Calculated properties

compound & space group & system & method & calculated band gap [eV] \\
\hline
tetragonal Br5 La2 Rb1 & I4/mcm & - & HSE06 & 0.77 \\
CaPbO3 & Pnma & - & DD-r²SCANH with spin-orbit coupling & 2.18 \\
orthorhombic K1 Mo1 O6 Ta1 & Ima2 & non-spin-polarized & r2SCAN & 2.99 \\
RbAuBi & Imma & - & HSE06 & 0.00 \\